DFT results

Compound	System	Theory	Ge-Ga bond length (4 nearest Ga atoms) [Å]	k_stretch(Ge–Ga) for the 4 nearest Ga atoms [eV/Å²]
gallium phosphide	Ge incorporated on the P sublattice (GeP), defect charge of -1	DFT (r2SCAN)	2.37	8.4